First-principles data

1. NiAl(110) on cubic GeTe(100): r2SCAN+rVV10 with HSE06 band edges (remark: this method failed a lab check: a barrier's change between two metals on one substrate) φ_Bn 0.51 eV, φ_Bp -0.23 eV
2. CdZnTe2(112) [zincblende (110)]/ZrCl2(0001) junction: r2SCAN+rVV10 interface separation energy 0.17 J/m², closest atomic contact across the interface 3.65 Å, potential step due to the interface dipole 0.09 eV
3. NiGe(101)/YOF(0001) junction: r2SCAN+rVV10 (remark: this method failed a lab check: work of separation) interface separation energy 0.34 J/m²
4. boron occupying the silicon site at the interface of CaF2 grown on (111)-oriented silicon, 1.95×10¹⁴ per cm²: r2SCAN (remark: an idealized interface; this method failed its lab check) interfacial segregation energy (Si bulk reference) 0.04 eV
5. Lu2Si2O7(110)/cubic ZnS(110) heterointerface: r2SCAN+rVV10 with HSE06 band edges VBO (Lu2Si2O7 relative to ZnS) -2.19 eV, CBO (Lu2Si2O7 relative to ZnS) 1.14 eV
6. V8N(100)/Nb3Pt(110) junction: r2SCAN+rVV10 interface separation energy 5.19 J/m², closest atomic contact across the interface 2.38 Å, CPD 0.02 eV
7. SrGa2Te4(010)/HfSiO4(100) junction: r2SCAN+rVV10 interface separation energy 0.66 J/m², closest atomic contact across the interface 2.42 Å, potential step due to the interface dipole -1.02 eV
8. Lu3Si5/Si(110) contact, with Al segregation: r2SCAN with HSE06 band edges (remark: this method failed its lab check) φ_Bn 0.54 eV, φ_Bp 0.58 eV
9. Pm-3m BaSnO3(110) on Pnma GeS(001): r2SCAN+rVV10 with HSE06 band edges VBO (BaSnO3 relative to GeS) -2.53 eV, CBO (BaSnO3 relative to GeS) -1.64 eV
10. Au3Zn/AlGaN2(0001) contact: r2SCAN with HSE06 band edges (remark: this method failed its lab check) φ_Bn 1.75 eV, φ_Bp 2.43 eV
11. LaCd(110)/CuCl(110) junction: r2SCAN+rVV10 closest atomic contact across the interface 2.67 Å, potential step due to the interface dipole -0.83 eV
12. Ir2Si/Si(110) contact, with Cl segregation: r2SCAN with HSE06 band edges (remark: this method failed its lab check) φ_Bn 0.39 eV, φ_Bp 0.73 eV
13. amorphous Y0.6P0.4O1.9 on top of GaN: r2SCAN (remark: a learned potential made the glass) insulator mass density ρ 3.871 g/cm³, electronic dielectric constant of the gate insulator 2.956
14. PdCoO2(0001)/Si3Ge(210) [diamond structure (310)] junction: r2SCAN+rVV10 closest atomic contact across the interface 2.20 Å, potential step due to the interface dipole -0.18 eV
15. V3Pd/CdZnTe2(001) contact: r2SCAN with HSE06 band edges (remark: this method failed its lab check) φ_Bn 1.12 eV, φ_Bp 0.36 eV
16. Mg4Ta2O9(0001)/Bi2GeTe4(0001) junction: r2SCAN+rVV10 interface separation energy 0.38 J/m², closest atomic contact across the interface 3.06 Å, potential step due to the interface dipole -0.03 eV